Cr1 Mn15 O24 (R3̄, no. 148) was studied in r2SCAN+U, where its total magnetic moment per atom equals 1.6 μB per atom.
Within r2SCAN+U, Cr1 Ni1 O6 Y2 (P2₁/c, no. 14) is found to have a mean atomic volume of 11 Å³ per atom.
Within r2SCAN, Ba1 Mn2 S3 (Cmcm, no. 63) is found to have a mean atomic volume of 24 Å³ per atom.
Br1 La2 Ni2 (P6̄m2, no. 187) was studied in PBE, where its mean atomic volume equals 25 Å³ per atom.
Within HSE06, K1 P1 Se5 Ti1 (C2/m, no. 12) is found to have a computed Eg (direct) of 1.76 eV.
AgBaSF (P4/nmm) was studied in HSE06, where its computed Eg (direct) equals 2.52 eV.
Within anisotropic Eliashberg theory in PBEsol, I2 La2 Te1 (R3̄m, no. 166) is found to have an anisotropic Eliashberg Tc of 0.1 K.
Al2 Pt1 Rh1 (Fm3̄m, no. 225) was studied in r2SCAN, where its mean atomic volume equals 14 Å³ per atom.